With r2SCAN with HSE06 band edges, we obtain for interstitial Cu in ZrO2 (Pca21) (remark: further charges may be stable) a unpaired electrons (charge +3) of 0.00, a unpaired electrons (charge +2) of 1, a unpaired electrons (charge +1) of 0.00 and a unpaired electrons (charge -1) of 0.00.
With r2SCAN with HSE06 band edges, we obtain for a Li-on-Sr substitution in Sr6YRh(BO3)6 (R-3, no. 148) (remark: further charges may be stable) an emission width at 300 K (electron capture at charge 0) of 0.72 eV.
With r2SCAN, we obtain for ZrFe6Ge4(0001) surface (R-3m, no. 166) (outermost layer Ge, subsurface 3 Fe) an outer atoms move out from slab middle (Ge) of 0.17 Å.
With r2SCAN, we obtain for LaY3O6(100) surface (Ia-3, no. 206) (outermost layer half a layer of O, subsurface half a layer of Y, Y, 2 O, half a layer of O and 2 O, from the bulk band edges) an electron affinity of 1.8 eV.
With r2SCAN with HSE06 band edges, we obtain for a N-on-S substitution in LaBiCu2O2S2 (P4mm, no. 99) (position 1a, x/a = 0, y/b = 0, z/c = 0.51) a unpaired electrons (charge +1) of 0.00, a unpaired electrons (charge 0) of 1 and a unpaired electrons (charge -1) of 0.00.
Calculations on Mg2ZnAs2(10-10) surface (P3m1, no. 156) (outermost layer half a layer of Mg, subsurface ZnAs, from the bulk band edges) with r2SCAN yield an ionization energy of 4.1 eV.
Calculations on TlIn3S5(001) surface (C2/m, no. 12) (outermost layer half a layer of In, subsurface S, from the bulk band edges) with r2SCAN yield an ionization energy of 5.9 eV.
Calculations on Sr4(CN2)N2(001) surface (Pnma, no. 62) (outermost layer Sr, subsurface Sr and N, from the bulk band edges) with r2SCAN yield an electron affinity of 0.8 eV.
With r2SCAN with HSE06 band edges, we obtain for a P-on-Cr substitution in AgBiCr2O8 (I-4, no. 82) (Wyckoff position 2d (0, 0.5, 0.75), chemical potentials set by the host's decomposition products) (remark: further charges may be stable; By its imaginary polar vibration the perfect crystal would distort at 0 K, and these numbers are for the undistorted form) a formation energy with Fermi level in mid gap of 0.95 eV.
Calculations on SrLaPd4(110) surface (F-43m, no. 216) (outermost layer SrLaPd2, subsurface 2 Pd and, on the other side, outermost layer 2 Pd, subsurface SrLaPd2) with r2SCAN yield a mean surface energy of 1.15 J/m² and a mean tensile surface stress averaged over directions of 1.1 N/m.
With r2SCAN, we obtain for 8H-SiC (P6_3mc, no. 186) a calculated least direct gap of 3.27 eV. In the lab, SiC (3C, F-43m) shows a smallest direct gap of 6.0 eV (298 K).
With r2SCAN, we obtain for a neutral vacancy on the Ca sublattice in alpha-Ca2P2O7 (4e site (0.35, 0.11, 0.59), under Ca-rich conditions) a formation energy of 11.4 eV.
Calculations on the S self-interstitial in perovskite CaZrS3 (Pnma, no. 62) (at the chemical potential limit most favorable to the defect) with r2SCAN with HSE06 band edges yield a formation energy with Fermi level at valence band top (charge +6) of -0.32 eV, a formation energy with Fermi level at valence band top (charge +3) of 0.10 eV, a formation energy with Fermi level at valence band top (charge +2) of 0.27 eV, a formation energy with Fermi level at valence band top (charge 0) of 1.43 eV and a formation energy with Fermi level at valence band top (charge -2) of 5.30 eV.
With r2SCAN with HSE06 band edges, we obtain for a F-on-O substitution in TeO2 (Fdd2, no. 43) (at the chemical potential limit most favorable to the defect) (remark: further charges may be stable) a formation energy with Fermi level in mid gap of 0.56 eV.
With r2SCAN+rVV10, we obtain for ordered Cd0.5Zn0.5Se(001) surface (P-4m2, no. 115) (outermost layer half a layer of Zn, subsurface Se) a tensile surface stress averaged over directions of -0.1 N/m.
With r2SCAN+rVV10, we obtain for PbSnTe2(01-18) surface (R3m, no. 160) (outermost layer Te, subsurface Sn, from the bulk band edges) an ionization energy of 4.5 eV.
With r2SCAN with HSE06 band edges, we obtain for Cl on O's site in scheelite-type LuVO4 (I41/a) a unpaired electrons (charge +1) of 0.00 and a unpaired electrons (charge 0) of 1.
With r2SCAN with HSE06 band edges, we obtain for a C-on-N substitution in α-Si3N4 (position 2a, x/a = 0, y/b = 0, z/c = 0.29) a zero phonon line (electron capture at charge 0) of 3.41 eV, a relaxation energy (electron capture at charge 0) of 0.82 eV, a mean phonon energy (electron capture at charge 0) of 92 meV, a lower bound on the Huang Rhys factor (electron capture at charge 0) of 8.9, a classical barrier to nonradiative capture (electron capture at charge 0) of 2.05 eV and an emission peak if radiative (electron capture at charge 0) of 2.59 eV.
Calculations on migration of the F interstitial in CdTe (q=-1) with r2SCAN (remark: this method missed its lab check) yield a migration barrier (in all three dimensions) of 0.98 eV.
Calculations on CdZnSeS(10-12) surface (P3m1, no. 156) (outermost layer half a layer of S, subsurface Cd, from the bulk band edges) with HSE06 yield an ionization energy of 7.2 eV.
Calculations on a N-on-O substitution paired with a F-on-O substitution in hafnon (HfSiO4) with HSE06 (remark: the host may rearrange around F_O–N_O(-2); shallow levels aren't counted) yield a lowest stable charge of -2 e.
With r2SCAN with HSE06 band edges, we obtain for Li on Be's site in Zn3BeS4 (I-42m) (in the growth that favours it most) a formation energy with Fermi level in mid gap of -0.24 eV.
With r2SCAN with HSE06 band edges, we obtain for antisite Se on the B sublattice in chalcopyrite CuBSe2 (at the chemical potential limit most favorable to the defect) a formation energy with Fermi level at valence band top (charge +2) of 2.64 eV, a formation energy with Fermi level at valence band top (charge +1) of 2.04 eV, a formation energy with Fermi level at valence band top (charge 0) of 2.51 eV, a formation energy with Fermi level at valence band top (charge -1) of 3.61 eV, a formation energy with Fermi level at valence band top (charge -2) of 5.17 eV and a formation energy with Fermi level at valence band top (charge -3) of 7.29 eV.
With HSE06, we obtain for C2H3CuN4S (P2_1/c, no. 14) a calculated layer band gap of 3.85 eV.